CsHO(100) in Pnma, 6.6 Å film by PBEsol -> electron affinity χ 0.83 eV
CaIn2Ge2 in P-3m1 by AM05 -> average DOS within approximately ±0.4 eV of the Fermi level 0.163 states/eV per atom
Ni₄Ru₃FeNb₄Mg₄ in P-43m by r2SCAN -> theoretical density 7.689 g/cm³, mean NN distance 2.632 Å, cell parameter a 6.123 Å, mean bond length at the Ru site for 8-fold coordination 2.661 Å, mean bond length at the Fe site for 8-fold coordination 2.621 Å
Eu2H3Br in P-3m1, (11-20) surface, 4.0 Å film by PBEsol+SOC -> maximum local spin moment 6.611 μ_B, maximum absolute m_orb over all atomic sites 0.148 μ_B
Al₄Ga₃InSbAs₇ in P1 by r2SCAN -> heat of formation -0.47 eV atom⁻¹
Cu₂ScLuO₂SeS in Imm2 by optB88-vdW -> reciprocal of the direction-averaged inverse hole effective mass 0.634 m_0
Pt₂Ni₂Ru₂TiTa in Cmmm by r2SCAN -> volume 13.8 A^3/atom
Al₃CuPd₄ in P4/mmm by PET-OMAD-S (machine-learned potential) -> min. optical phonon freq. at Γ (imag. as negative) 73.99 cm⁻¹
In₄MgLiSr₆ in C2/m by MACE-MPA-0 (machine-learned potential) -> arithmetic mean of the Voigt and Reuss shear moduli 16.86 GPa, VRH Young's modulus 40.99 GPa, Γ-point frequency of the computational cell's topmost phonon branch 217.9 cm⁻¹, energy relative to the composition-weighted average of Sr₃MgIn₂ and Sr₃LiIn₂ in their Cmmm forms -0.440 meV atom⁻¹, Poisson's ratio from the Hill-averaged bulk and shear moduli 0.216, longitudinal sound speed in the polycrystalline material 3.391 km s⁻¹
Hf2ZrAl in P4/mmm, neutral Hf-on-Zr antisite, 32-atom cell, from the pure elements by optPBE-vdW (remark: doubtful: it includes the strain energy of another functional's geometry) -> defect formation enthalpy ΔHf 0.07 eV
In₅Pt(100) in I4/mcm, 10.5 Å film by HSE06 -> theoretical bandgap energy 0.00 eV
L12 AgCu3 in Pm-3m, (111) surface, 4.3 Å film by rev-vdW-DF2 (remark: doubtful) -> work function φ 4.91 eV
InAgPt₆ in P4/mmm, Pt_In×, 32-atom cell by r2SCAN -> average DOS within approximately ±0.4 eV of the Fermi level 0.848 states/eV per atom
AsSe₂ in C2/m, Bi_Se (next to 1 Se), 1 in 24 by r2SCAN+D3(BJ)-ATM (remark: doubtful: it includes the strain energy of another functional's geometry) -> energy of substitution 0.51 eV
CdBeSe₂(100) in Pmn2₁, 5.8 Å film by HISS -> theoretical bandgap energy 3.44 eV
HgP₂(001) in P4₃2₁2, 4.9 Å film by HSE06 -> theoretical bandgap energy 1.83 eV
BiY₆Se₅(010) in C2/m, 18.4 Å film by PET-OMat-S (machine-learned potential) -> surface formation energy 0.72 J/m^2
Cu₂AgPt in R-3m by PBEsol -> min. optical phonon freq. at Γ (imag. as negative) 36.18 cm⁻¹
Al₃Zn₄AgBa₂ in P-4m2, Agᵢ×, 40-atom cell by v2-sregTM -> average DOS within approximately ±0.4 eV of the Fermi level 0.479 states/eV per atom
MoSeTe in Imm2, Bi_Se (site 2 of 2), 1 in 8 by r2SCAN+rVV10 -> cell parameter a 3.429 Å, cell length b 28.01 Å, unit-cell edge length c 5.917 Å, average bond length at the dopant site (3 nearest neighbors) 2.867 Å, relative change in volume per atom 1.874 %
NiCo₃ in I4/mmm by SevenNet-l3i5 (machine-learned potential) -> heat of formation -0.01 eV atom⁻¹
MnRu4Ir in Pm by PBEsol -> average DOS within approximately ±0.4 eV of the Fermi level 1.058 states/eV per atom, spin polarization near the Fermi level 1.97 %, maximum local spin moment 1.620 μ_B, energy relative to the composition-weighted average of MnIr₅ and MnRu₅ in their P2/m forms -24.02 meV atom⁻¹
Zn₂AgPt₂ in P4/mbm by PBEsol (remark: without LO-TO splitting) -> top zone-centre optical mode 256 cm⁻¹
NiPd₂VGe₂ in P-4m2 by r2SCAN (remark: doubtful: it includes the strain energy of another functional's geometry) -> heat of formation -0.26 eV atom⁻¹
Co₄Ru₂WTa in P4mm by PBEsol -> volume 12.3 A^3/atom
α-Cu3V2O8 in P-1, Be substituting for Cu (5-fold site), 1 in 6 by PBEsol+DMFT -> largest long-lived d-shell local moment in the paramagnetic state 0.907 μ_B, max. instantaneous d moment 0.975 μ_B
Mg₉Si₅ in P6₃/m, In_Si (site 3 of 3), 1 in 10 by AM05 -> average DOS within approximately ±0.4 eV of the Fermi level 0.202 states/eV per atom
Bi₂YLa₃Sb₂ in Cmmm by PET-OMat-S (machine-learned potential) -> volume 34.8 A^3/atom
CuGeAsSe(11-20) in R3m, 7.9 Å film by r2SCAN -> VBM depth below vacuum 5.15 eV
V2Pt2S3Se5 in P1, Sb substituting for V (next to 3 S and 3 Se), 1 in 4 by rVV10 (remark: doubtful: the moment doesn't fit the electron count, so bands are partly filled on this k-mesh) -> average DOS within approximately ±0.4 eV of the Fermi level 0.453 states/eV per atom, spin polarization near the Fermi level 35.21 %, total spin magnetic moment of the cell 2.379 μ_B, maximum local spin moment 1.048 μ_B
In₃RuY₃Ge₂(10-10) in P-62m, 18.8 Å film by r2SCAN -> work function φ 3.23 eV
Pd4Pt4Si in Cm by PET-MAD-S 1.6 (machine-learned potential) -> arithmetic mean of the Voigt and Reuss shear moduli 22.57 GPa, VRH Young's modulus 63.86 GPa, Γ-point frequency of the computational cell's topmost phonon branch 219.8 cm⁻¹, Poisson's ratio from the Hill-averaged bulk and shear moduli 0.415, longitudinal sound speed in the polycrystalline material 3.174 km s⁻¹, S-wave velocity of the polycrystalline material 1.212 km s⁻¹